1. TlCuHfSe3 (Cmcm), Zn substituting for Cu, 1 in 6: PBEsol ΔE_sub 0.15 eV
2. La3NOS2 (C2/m, No. 12), selenium dopant on a sulfur site (6-fold site), substituted fraction x = 1/8: HSE06 (remark: doubtful: it includes the strain energy of another functional's geometry) ΔE_sub 0.19 eV
3. Pd9ZnBi2 (P4/mmm, No. 123), neutral palladium on the bismuth site, 24 atoms per supercell: r2SCAN+SOC electronic DOS in a window of about ±0.4 eV centered on the Fermi energy 0.744 states/eV per atom
4. Sc3Rh4Zn (R-3m, No. 166), hafnium dopant on a scandium site (14-fold site), substituted fraction x = 1/12: r2SCAN electronic DOS in a window of about ±0.4 eV centered on the Fermi energy 0.283 states/eV per atom
5. Cs2CdAsH (P21/m), (100) surface, 7.2 Å film: PBEsol electron affinity χ 0.89 eV
6. Ni6Zn2N (Fm-3m, No. 225), (111) face, 4.2 Å thick: r2SCAN work function φ 5.26 eV
7. Zr4InGeN2 (P-6m2): r2SCAN lattice constant a 3.298 Å, length of lattice vector c 14.15 Å
8. HfSn2S2Te3Se (Cm, No. 8): HSE06+D3(BJ) calculated Eg 0.00 eV